Calculated properties

When a Ga atom (bonded to 4 O; 3.81 Å from the defect) at interstitial H (charge -1; as H on metal; nearest metals Zn at 1.7 Å, In at 2.1 Å, Zn at 2.9 Å, In at 2.9 Å and Ga at 3.3 Å) in low-density amorphous structure of InGaZnO4 at 4.75 grams per cubic centimetre is calculated with DFT-r2SCAN (remark: not checked against measurements; a learned potential made the glass; usually not the lowest form at this charge; without the cell's charged background, about 0.2 eV higher per unit of positive charge; with the core hole its sign may differ), the initial-state Ga 1s binding-energy shift (relative to its element's mean in the defect-free film) is 0.28 eV and the initial-state Ga 1s binding-energy shift (relative to the same atom without the defect) is -0.09 eV.